Calculated properties

1. YThOsGa (Amm2): DFT (r2SCAN) formation enthalpy -0.55 eV per atom
2. Cr2Am(P2O7)2 (P-1): r2SCAN+U formation enthalpy -2.59 eV per atom
3. Li$_3$ErAs$_2$ (P$\bar{3}$m1): DFT (r2SCAN) formation enthalpy -1.15 eV per atom
4. Fr3AgF6 (C2/m): DFT (r2SCAN) formation enthalpy -2.27 eV per atom
5. Sr2GaSnAs (P21/m): r2SCAN+rVV10 formation enthalpy -0.90 eV per atom
6. YScAl$_6$ (P$\bar{6}$m2): DFT (r2SCAN) formation enthalpy -0.43 eV per atom
7. V$_3$RhN (Pm$\bar{3}$m): DFT (r2SCAN) formation enthalpy -0.76 eV per atom
8. SrLa3As4 (P2/c): r2SCAN+rVV10 formation enthalpy -1.63 eV per atom
9. Rb$_4$Tl$_3$AgCl$_8$ (R$\bar{3}$m): r2SCAN+rVV10 formation enthalpy -1.63 eV per atom
10. Sr$_2$MnTiO$_6$ (P4/mmm): r2SCAN+U formation enthalpy -2.99 eV per atom
11. Nb$_2$S (P4/nmm): r2SCAN+rVV10 formation enthalpy -0.79 eV per atom
12. Tl$_2$TcCl$_4$F$_2$ (C2/m): r2SCAN+rVV10 formation enthalpy -1.58 eV per atom